Calculations on Hf3Ru2Ir in P4/mmm, No. 123 with WC (remark: doubtful: it includes the strain energy of another functional's geometry) yield a formation energy per atom of -0.79 eV/atom.
Calculations on LiMgIr4Sn4 in Pmm2, No. 25 (1/1 SL) with LDA (remark: doubtful: it includes the strain energy of another functional's geometry) yield a formation energy per atom of -0.29 eV/atom.
With MACE-MPA-0 (machine-learned potential), we obtain for CoAgPtNiAl4 in Pmmm (1 + 1 superlattice) a formation energy per atom of -0.56 eV/atom.
Calculations on Sc3CuPt in P2/c, No. 13 (2/2 SL) with OFR2 (remark: doubtful: it includes the strain energy of another functional's geometry) yield a formation energy per atom of -0.59 eV/atom.
Calculations on D019 trititanium aluminide with vdW-DF3-opt1 (remark: doubtful: it includes the strain energy of another functional's geometry) yield a formation energy per atom of -0.29 eV/atom. Experimentally, it has a formation enthalpy of -23.5 kcal/mol, or -0.255 eV/atom (298 K).
Calculations on TaAlSi in Pmn21, No. 31 (2/2 SL) with HSE06 (remark: doubtful: it includes the strain energy of another functional's geometry) yield a formation energy per atom of -0.29 eV/atom.
Calculations on IrAl2 in Fm-3m with RPA@r2SCAN yield a formation energy per atom of -0.71 eV/atom.
With MACE-MPA-0 (machine-learned potential), we obtain for WPtPd in Imm2, No. 44 a formation energy per atom of -0.26 eV/atom.
With SevenNet-0 (machine-learned potential), we obtain for MoCr5 in Cmmm, No. 65 a formation energy per atom of -0.01 eV/atom.
Calculations on Sc2Zr3Ti3P4 in Pmm2, No. 25 (1/1 SL) with LDA (remark: doubtful: it includes the strain energy of another functional's geometry) yield a formation energy per atom of -1.14 eV/atom.
With r²SCAN, we obtain for Mo2SiGe3 in Amm2 a formation energy per atom of -0.17 eV/atom.
With r2SCAN+D3(BJ), we obtain for chalcopyrite-type zinc tin antimonide (remark: doubtful: it includes the strain energy of another functional's geometry) a formation energy per atom of -0.08 eV/atom.